First-principles data

Calculations on Sn on Mo's site beside an adatom of H in free-standing monolayer 2H-MoS2 with HSE06 (remark: such sites, shapes and spins missed their lab check) yield a Sn–S bond length to the nearest neighbor (q = -1) of 2.43 Å, an atomic charge of Sn by Bader partitioning, total charge -1 of 1.59 e, a H–S bond length to the nearest neighbor (q = -1) of 1.35 Å, a height of the H atom above the outermost atomic plane (q = -1) of 1.13 Å and an atomic charge of H by Bader partitioning, total charge -1 of 0.01 e.